{"compound": "Co substituting for Rh at the Σ3 (112)[1-10] symmetric tilt grain boundary in RhAl with the CsCl structure", "system": "one solute atom per 0.87 nm²", "method": "DFT-r2SCAN", "remark": "not checked against measurements", "Rice-Wang change in the work of separation per solute atom (negative if embrittling) (solute left where the cleavage finds it) [eV]": 0.27, "change in the work of separation per area (solute left where the cleavage finds it) [J/m²]": 0.05, "free-surface segregation energy from a substitutional site in bulk RhAl (negative if bound) (solute left where the cleavage finds it) [eV]": 0.10}
{"compound": "Hf impurity at the Σ9 (221)[1-10] symmetric tilt grain boundary in face-centered cubic Cu", "system": "one solute atom per 0.77 nm²", "method": "DFT-r2SCAN", "remark": "only its sign was checked against measurements", "Rice-Wang change in the work of separation per solute atom (negative if embrittling) (solute at its most stable site on either fracture surface) [eV]": 0.22, "change in the work of separation per area (solute at its most stable site on either fracture surface) [J/m²]": 0.05}
{"compound": "Ti on the Si site at the (101) twin boundary in MnP-type NiSi", "system": "one solute atom per 1.01 nm²", "method": "DFT-PBEsol", "remark": "not checked against measurements; the fracture surfaces are metastable", "Rice-Wang change in the work of separation per solute atom (negative if embrittling) (solute left where the cleavage finds it) [eV]": 0.34}
{"compound": "Sn segregated to the coincidence interface between Ru(0001) and Ta-terminated TaN(0001) in the WC structure", "system": "one solute atom per 1.01 nm², matched at 16:13 surface cells, rotated by 13.9°, TaN strained by 2.2% and 2.2%", "method": "DFT-r2SCAN", "remark": "this method missed its lab check; an idealized interface, with no sites tried inside the TaN; the host has moments that may be an artifact; the conductor would break within itself first", "Rice-Wang change in the work of separation per solute atom (negative if embrittling) (solute on the TaN fracture surface) [eV]": -1.59, "change in the work of separation per area (solute on the TaN fracture surface) [J/m²]": -0.25}
{"compound": "Ta at the Cu(111)/C-terminated 3C-SiC(-1-1-1) coincidence interface", "system": "one solute atom per 0.72 nm², matched at 13:9 surface cells, rotated by 13.9°, SiC strained by -1.4% and -1.4%", "method": "RPBE", "remark": "the same calculation in r2SCAN missed its lab check; an idealized interface, with no sites tried inside the SiC; includes a transfer of charge that parted faces wouldn't have", "Rice-Wang change in the work of separation per solute atom (negative if embrittling) (solute on the SiC fracture surface) [eV]": -0.67}
{"compound": "B_Si at the CoSi2(111)/Ti(0001) coincidence interface (Si-terminated CoSi2)", "system": "one solute atom per 0.86 nm², matched at 7:12 surface cells, rotated by 10.9°, Ti strained by -2.2% and -2.2%", "method": "RPBE", "remark": "the same calculation in r2SCAN missed its lab check; an idealized interface, with no sites tried inside the Ti; the partner has distorted; the fracture surfaces are metastable; may depend strongly on the coverage; the interface was relaxed in a higher electronic state; the conductor would break within itself first", "Rice-Wang change in the work of separation per solute atom (negative if embrittling) (solute on the CoSi2 fracture surface) [eV]": 0.56}
{"compound": "Au at the Σ7 (321)[-111] symmetric tilt grain boundary in bcc Mo", "system": "one solute atom per 0.93 nm²", "method": "DFT-r2SCAN", "remark": "only its sign was checked against measurements", "Rice-Wang change in the work of separation per solute atom (negative if embrittling) (solute at its most stable site on either fracture surface) [eV]": -1.15, "change in the work of separation per area (solute at its most stable site on either fracture surface) [J/m²]": -0.20}
{"compound": "interstitial F at the coincidence interface of B20 CoSi(001) with two sheets of graphene", "system": "one solute atom per 0.77 nm², matched at 4:15 surface cells, rotated by 15°, graphene strained by 0.8% and -3%", "method": "RPBE+D4", "remark": "the same calculation in r2SCAN missed its lab check; an idealized interface, with no sites tried inside the graphene; the interface was relaxed in a higher electronic state; the host has moments that may be an artifact", "Rice-Wang change in the work of separation per solute atom (negative if embrittling) (solute on the graphene fracture surface) [eV]": 2.08}
{"compound": "Ta on a Ni site at the Σ9 (221)[1-10] symmetric tilt grain boundary of CsCl-structured NiAl", "system": "one solute atom per 0.74 nm²", "method": "DFT-r2SCAN", "remark": "not checked against measurements; may depend strongly on the coverage; the cut leaves faces that lie above the crystal's plain ones", "Rice-Wang change in the work of separation per solute atom (negative if embrittling) (solute left where the cleavage finds it) [eV]": 0.30, "change in the work of separation per area (solute left where the cleavage finds it) [J/m²]": 0.07, "free-surface segregation energy from a substitutional site in bulk NiAl (negative if bound) (solute left where the cleavage finds it) [eV]": -1.14}
{"compound": "Fe at the coincidence interface of Ru(0001) with Ti-terminated TiN(111)", "system": "one solute atom per 1.01 nm², matched at 16:13 surface cells, rotated by 13.9°, TiN strained by 0.3% and 0.3%", "method": "RPBE", "remark": "the same calculation in r2SCAN missed its lab check; an idealized interface, with no sites tried inside the TiN; the conductor would break within itself first", "Rice-Wang change in the work of separation per solute atom (negative if embrittling) (solute on the TiN fracture surface) [eV]": 0.61}
{"compound": "atom of magnesium in place of silicon at the coincidence boundary between Si-terminated (111) CoSi2 and Ta-terminated (0001) TaN of the WC structure type", "system": "one solute atom per 0.86 nm², matched at 7:12 surface cells, rotated by 10.9°, TaN strained by -2.2% and -2.2%", "method": "DFT-r2SCAN", "remark": "this method missed its lab check; an idealized interface, with no sites tried inside the TaN; the conductor would break within itself first", "Rice-Wang change in the work of separation per solute atom (negative if embrittling) (solute on the CoSi2 fracture surface) [eV]": -0.21, "change in the work of separation per area (solute on the CoSi2 fracture surface) [J/m²]": -0.04}
{"compound": "Si segregated at the Σ9 (221)[1-10] symmetric tilt grain boundary in bcc W", "system": "one solute atom per 0.90 nm²", "method": "DFT-r2SCAN", "remark": "only its sign was checked against measurements", "Rice-Wang change in the work of separation per solute atom (negative if embrittling) (solute left where the cleavage finds it) [eV]": 0.39, "change in the work of separation per area (solute left where the cleavage finds it) [J/m²]": 0.07}